Within ωB97M-V/SMD//B3LYP-D4, the intermediate in the aqueous oxidation of the Si-H bond of SiH(GeH3)(OH)-H (a cluster model of SiGe) by HO2⁻ (3 further explicit waters, etchant at 1 mol/L, multistep oxidation; at this point: adduct) is found to have a bond order (Wiberg) of the Si–H linkage to the departing fragment of 0.88, an intrinsic atomic orbital (IAO) charge on the Si center of 0.93 e and a leaving-hydrogen IAO charge of -0.21 e.

the first transition state in the aqueous cleavage of the Si-H bond of SiH(SiH3)(OH)-H (a cluster model of silicon) by HF (3 further explicit waters, etchant at 1 mol/L, associative path; at this point: Si-F forms and 2 H transfers) was studied in ωB97M-V/SMD//B3LYP-D4, where its bond order (Wiberg) of the Si–H linkage to the departing fragment equals 0.91, its intrinsic atomic orbital (IAO) charge on the Si center equals 0.89 e, its leaving-hydrogen IAO charge equals -0.18 e and its forming-bond Si–F Wiberg index equals 0.29.